DFT results

At the PBEsol ΔSCF on r2SCAN+rVV10 geometries level, an In atom (bonded to 3 C, and to O of the surface) of intact adsorbed InMe3 on hydroxylated α-Al2O3(0001) surface with 15.3 bridging OH groups per nm² (surface coverage 0.73 nm⁻²) (remark: not checked against measurements) shows a ΔCEBE(In 3d5/2) relative to In bonded to 3 C in gas-phase InMe3 of -2.06 eV.